Cl(ads) as an atomic adsorbate on Si-terminated Mo₃Si(110)
functional: detailed balance with unit sticking on optB88-vdW//rev-vdW-DF2
remark: the same calculation in rev-vdW-DF2 missed its lab check on binding energies
log10 of the thermal desorption rate constant k_des in s⁻¹ at 200 °C: -20.7
log10 of the thermal desorption rate constant k_des in s⁻¹ at 300 °C: -14.6
log10 of the thermal desorption rate constant k_des in s⁻¹ at 400 °C: -10.3

SiH₃OCH(CH₂N(CH₃)₂)(CH₃) on the Ni-terminated δ-Ni₂Si(100) surface (b < a < c)
functional: detailed balance with unit sticking on optB88-vdW//rev-vdW-DF2
remark: the same calculation in rev-vdW-DF2 missed its lab check on binding energies; some starts fell apart, so it may be short-lived
log10 of the thermal desorption rate constant k_des in s⁻¹ at 200 °C: -12.4
log10 of the thermal desorption rate constant k_des in s⁻¹ at 300 °C: -6.8
log10 of the thermal desorption rate constant k_des in s⁻¹ at 400 °C: -3.0

Al(C2H5)F2 adsorbed on Al-terminated RuAl(100)
functional: detailed balance with unit sticking on optB88-vdW//rev-vdW-DF2
remark: the same calculation in rev-vdW-DF2 missed its lab check on binding energies
log10 of the thermal desorption rate constant k_des in s⁻¹ at 200 °C: -8.5
log10 of the thermal desorption rate constant k_des in s⁻¹ at 300 °C: -3.8
log10 of the thermal desorption rate constant k_des in s⁻¹ at 400 °C: -0.6

CH₃NHCH₂CH₂N(CH₃)CH₃ adsorbate on CoSi₂(111), Si-terminated
functional: detailed balance with unit sticking on r²SCAN+rVV10//rev-vdW-DF2
remark: the same calculation in rev-vdW-DF2 missed its lab check on binding energies
log10 of the thermal desorption rate constant k_des in s⁻¹ at 200 °C: -0.8
log10 of the thermal desorption rate constant k_des in s⁻¹ at 300 °C: 2.8
log10 of the thermal desorption rate constant k_des in s⁻¹ at 400 °C: 5.2

CH₂NH on Si-terminated h-MoSi₂(10-11)
functional: detailed balance with unit sticking on RPBE//rev-vdW-DF2
remark: the same calculation in rev-vdW-DF2 missed its lab check on binding energies
log10 of the thermal desorption rate constant k_des in s⁻¹ at 200 °C: 4.9
log10 of the thermal desorption rate constant k_des in s⁻¹ at 300 °C: 7.2
log10 of the thermal desorption rate constant k_des in s⁻¹ at 400 °C: 8.8

Zn(N(CH3)2)(C2H5) adsorbed on W(110)
functional: detailed balance with unit sticking on RPBE//rev-vdW-DF2
remark: the same calculation in rev-vdW-DF2 missed its lab check on binding energies; some starts fell apart, so it may be short-lived
log10 of the thermal desorption rate constant k_des in s⁻¹ at 200 °C: 3.8
log10 of the thermal desorption rate constant k_des in s⁻¹ at 300 °C: 6.2
log10 of the thermal desorption rate constant k_des in s⁻¹ at 400 °C: 7.9

AlHCl₂ adsorbate on Al₃Ta(110), Al-terminated
functional: detailed balance with unit sticking on RPBE//rev-vdW-DF2
remark: the same calculation in rev-vdW-DF2 missed its lab check on binding energies
log10 of the thermal desorption rate constant k_des in s⁻¹ at 200 °C: 1.9
log10 of the thermal desorption rate constant k_des in s⁻¹ at 300 °C: 4.5
log10 of the thermal desorption rate constant k_des in s⁻¹ at 400 °C: 6.3

TiBr₄ on the silicon-terminated (021) surface of C49-phase TiSi₂ (lattice parameters a < c < b)
functional: detailed balance with unit sticking on r²SCAN+rVV10//rev-vdW-DF2
remark: the same calculation in rev-vdW-DF2 missed its lab check on binding energies; some starts fell apart, so it may be short-lived
log10 of the thermal desorption rate constant k_des in s⁻¹ at 200 °C: 11.5
log10 of the thermal desorption rate constant k_des in s⁻¹ at 300 °C: 12.3
log10 of the thermal desorption rate constant k_des in s⁻¹ at 400 °C: 12.8

CO₂* on Pt(111)
functional: detailed balance with unit sticking on rev-vdW-DF2
remark: this method missed its lab check on binding energies
log10 of the thermal desorption rate constant k_des in s⁻¹ at 200 °C: 12.3
log10 of the thermal desorption rate constant k_des in s⁻¹ at 300 °C: 12.5
log10 of the thermal desorption rate constant k_des in s⁻¹ at 400 °C: 12.6

AlCl₃* on Mo(321)
functional: detailed balance with unit sticking on r²SCAN+rVV10//rev-vdW-DF2
remark: the same calculation in rev-vdW-DF2 missed its lab check on binding energies; some starts fell apart, so it may be short-lived
log10 of the thermal desorption rate constant k_des in s⁻¹ at 200 °C: -23.9
log10 of the thermal desorption rate constant k_des in s⁻¹ at 300 °C: -16.9
log10 of the thermal desorption rate constant k_des in s⁻¹ at 400 °C: -11.9

adsorbed SiCl₂ on Co/Si-terminated CoSi(100)
functional: detailed balance with unit sticking on optB88-vdW//rev-vdW-DF2
remark: the same calculation in rev-vdW-DF2 missed its lab check on binding energies
log10 of the thermal desorption rate constant k_des in s⁻¹ at 200 °C: -6.4
log10 of the thermal desorption rate constant k_des in s⁻¹ at 300 °C: -2.4
log10 of the thermal desorption rate constant k_des in s⁻¹ at 400 °C: 0.5

N2 adsorbed on Al-terminated Al3Ti(110)
functional: detailed balance with unit sticking on optB88-vdW//rev-vdW-DF2
remark: the same calculation in rev-vdW-DF2 missed its lab check on binding energies
log10 of the thermal desorption rate constant k_des in s⁻¹ at 200 °C: 8.6
log10 of the thermal desorption rate constant k_des in s⁻¹ at 300 °C: 10.0
log10 of the thermal desorption rate constant k_des in s⁻¹ at 400 °C: 10.9

adsorbed CH₂CCHCCH on Al/Co-terminated CoAl(110)
functional: detailed balance with unit sticking on rev-vdW-DF2
remark: this method missed its lab check on binding energies
log10 of the thermal desorption rate constant k_des in s⁻¹ at 200 °C: -26.8
log10 of the thermal desorption rate constant k_des in s⁻¹ at 300 °C: -18.7
log10 of the thermal desorption rate constant k_des in s⁻¹ at 400 °C: -13.0

cyclo[C(CH₂CH₃)CH₂CH₂CH₂CH]* on Ru(10-11)
functional: detailed balance with unit sticking on rev-vdW-DF2
remark: this method missed its lab check on binding energies
log10 of the thermal desorption rate constant k_des in s⁻¹ at 200 °C: -0.4
log10 of the thermal desorption rate constant k_des in s⁻¹ at 300 °C: 2.8
log10 of the thermal desorption rate constant k_des in s⁻¹ at 400 °C: 5.1

CH₄* on Cu(111)
functional: detailed balance with unit sticking on r²SCAN+rVV10//rev-vdW-DF2
remark: the same calculation in rev-vdW-DF2 missed its lab check on binding energies
log10 of the thermal desorption rate constant k_des in s⁻¹ at 200 °C: 11.0
log10 of the thermal desorption rate constant k_des in s⁻¹ at 300 °C: 11.1
log10 of the thermal desorption rate constant k_des in s⁻¹ at 400 °C: 11.2

Si₂H₆ adsorbed on Ru/Si-terminated CsCl-type RuSi(110)
functional: detailed balance with unit sticking on r²SCAN+rVV10//rev-vdW-DF2
remark: the same calculation in rev-vdW-DF2 missed its lab check on binding energies; an adsorbate has partly split
log10 of the thermal desorption rate constant k_des in s⁻¹ at 200 °C: -15.3
log10 of the thermal desorption rate constant k_des in s⁻¹ at 300 °C: -9.6
log10 of the thermal desorption rate constant k_des in s⁻¹ at 400 °C: -5.6

TaF₃* on the N-terminated ε-TaN(10-11) surface
functional: detailed balance with unit sticking on r²SCAN+rVV10//rev-vdW-DF2
remark: the same calculation in rev-vdW-DF2 missed its lab check on binding energies
log10 of the thermal desorption rate constant k_des in s⁻¹ at 200 °C: -38.8
log10 of the thermal desorption rate constant k_des in s⁻¹ at 300 °C: -29.0
log10 of the thermal desorption rate constant k_des in s⁻¹ at 400 °C: -22.1

adsorbed AlH(CH₃)F on Al/Ir-terminated IrAl(110)
functional: detailed balance with unit sticking on optB88-vdW//rev-vdW-DF2
remark: the same calculation in rev-vdW-DF2 missed its lab check on binding energies; a bond is so stretched that an adsorbate may be little more than its pieces
log10 of the thermal desorption rate constant k_des in s⁻¹ at 200 °C: -14.4
log10 of the thermal desorption rate constant k_des in s⁻¹ at 300 °C: -8.9
log10 of the thermal desorption rate constant k_des in s⁻¹ at 400 °C: -5.0

I_ad on Rh(111)
functional: detailed balance with unit sticking on optB88-vdW//rev-vdW-DF2
remark: the same calculation in rev-vdW-DF2 missed its lab check on binding energies
log10 of the thermal desorption rate constant k_des in s⁻¹ at 200 °C: -20.6
log10 of the thermal desorption rate constant k_des in s⁻¹ at 300 °C: -14.6
log10 of the thermal desorption rate constant k_des in s⁻¹ at 400 °C: -10.3

CH₃Br/β-Mo₂N(001) (mixed Mo/N termination)
functional: detailed balance with unit sticking on RPBE//rev-vdW-DF2
remark: the same calculation in rev-vdW-DF2 missed its lab check on binding energies
log10 of the thermal desorption rate constant k_des in s⁻¹ at 200 °C: 13.3
log10 of the thermal desorption rate constant k_des in s⁻¹ at 300 °C: 13.5
log10 of the thermal desorption rate constant k_des in s⁻¹ at 400 °C: 13.6

HI adsorbed on Si-terminated ZrSi2(021) (axes c < a < b)
functional: detailed balance with unit sticking on r²SCAN+rVV10//rev-vdW-DF2
remark: the same calculation in rev-vdW-DF2 missed its lab check on binding energies
log10 of the thermal desorption rate constant k_des in s⁻¹ at 200 °C: 10.3
log10 of the thermal desorption rate constant k_des in s⁻¹ at 300 °C: 11.1
log10 of the thermal desorption rate constant k_des in s⁻¹ at 400 °C: 11.6

Ir(hfac)(CO)2 adsorbed on Ir(111), hfac: hexafluoroacetylacetonate
functional: detailed balance with unit sticking on rev-vdW-DF2
remark: this method missed its lab check on binding energies
log10 of the thermal desorption rate constant k_des in s⁻¹ at 200 °C: -10.7
log10 of the thermal desorption rate constant k_des in s⁻¹ at 300 °C: -5.4
log10 of the thermal desorption rate constant k_des in s⁻¹ at 400 °C: -1.8

Al(CH₃CH(CH₂)CH₃)F₂ adsorbed on Al/Rh-terminated RhAl(110)
functional: detailed balance with unit sticking on r²SCAN+rVV10//rev-vdW-DF2
remark: the same calculation in rev-vdW-DF2 missed its lab check on binding energies
log10 of the thermal desorption rate constant k_des in s⁻¹ at 200 °C: -5.3
log10 of the thermal desorption rate constant k_des in s⁻¹ at 300 °C: -1.2
log10 of the thermal desorption rate constant k_des in s⁻¹ at 400 °C: 1.7

(CH3)3CNH2 adsorbed on Si-terminated tetragonal WSi2(112)
functional: detailed balance with unit sticking on r²SCAN+rVV10//rev-vdW-DF2
remark: the same calculation in rev-vdW-DF2 missed its lab check on binding energies
log10 of the thermal desorption rate constant k_des in s⁻¹ at 200 °C: 1.6
log10 of the thermal desorption rate constant k_des in s⁻¹ at 300 °C: 4.3
log10 of the thermal desorption rate constant k_des in s⁻¹ at 400 °C: 6.1